## Si: silicon with 3 Si added, in charge state +2, structure eb6031
r²SCAN results
net change in energy since the start: -0.37 eV